First-principles data

Formula  Symmetry  Case  Functional  Calculated band-gap energy [eV]
orthorhombic AgCuO  Cmme, no. 67  -  GGA-PBE  0.24
trigonal Ge2SiSn  P3m1, no. 156  -3% uniaxial strain along [1-100]  GGA-PBE  0.00